Formula, System, Theory, Remark, Density of states at the Fermi level in cation plane 13 [per eV per cation], Density of states at the Fermi level in cation plane 14 [per eV per cation], Density of states at the Fermi level in cation plane 15 [per eV per cation], Density of states at the Fermi level in cation plane 16 [per eV per cation]
tetragonal P4mm KNbO3(001) ferroelectric capacitor with V(001) electrodes under short-circuit boundary conditions, "16 cation planes thick, ending in NbO2 below and KO above, bcc V strained to fit the film, abrupt single-domain model, polarized away from the top interface, planes counted from the interface that the polarization points away from", r2SCAN+rVV10, not checked against measurements; the electrode is strained by up to 5.8%, 0.0018, 0.089, 0.0026, 0.20